Simulation summary

According to r2SCAN+rVV10, C7H4FeN3O2S2 (P-1) has a mean Bader charge (Fe) of 1.23 e, a mean Bader charge (C) of 0.06 e, a mean Bader charge (O) of -0.43 e, a mean Bader charge (N) of -0.42 e, a mean Bader charge (H) of 0.07 e and a mean Bader charge (S) of 0.09 e.
According to r²SCAN, monoclinic Zn3IrSc6 (P2_1/m) has a mean Bader charge (Sc) of 1.36 e, a mean Bader charge (Ir) of -2.90 e and a mean Bader charge (Zn) of -1.74 e.
At the r2SCAN+rVV10 level, triclinic C30H22Co2N4O10 (P-1) shows a field gradient Vzz (Co) of -16.1 ×10²¹ V/m², a field gradient's asymmetry (Co) of 0.23, a quadrupole coupling size (Co) of 163 MHz and a highest NQR line (Co) of 34.8 MHz.
According to r²SCAN, orthorhombic Ga2ZnSr (Pnma) has a states at the Fermi level per eV per atom of its element (Sr 4d) of 0.39, a states at the Fermi level per eV per atom of its element (Zn 3d) of 0.012, a states at the Fermi level per eV per atom of its element (Ga 4s) of 0.029 and a states at the Fermi level per eV per atom of its element (Ga 4p) of 0.45.